Simulation summary

When Sn2PtS6 (space group P-3m1) is calculated with RPA@r2SCAN, the formation energy from the elements is -0.57 eV per atom.